Simulation summary

Sc3AlN4 (I4/mmm), -1% biaxial strain in the (001) plane
functional: SevenNet-l3i5 (machine-learned potential)
total energy per atom referenced to zero strain: 2.787 meV/atom
direction-averaged in-plane stress σ$_{ip}$ (positive for tension): -4.195 GPa

RuPSe (P2$_{1}$/c, No. 14), external pressure of 12 GPa
functional: GGA-PBEsol
V/N: 15 Å3/atom

ZnAg$_{3}$Sc$_{2}$Mg$_{2}$ (P$\bar{4}$m2, No. 115)
functional: SG4
DOS near E$_{F}$ (about ±0.2 eV): 0.621 states/eV per atom

GaSc$_{5}$N$_{6}$ (Pmmm, No. 47)
functional: r²SCAN
remark: doubtful
effective mass of electrons: 0.28 m₀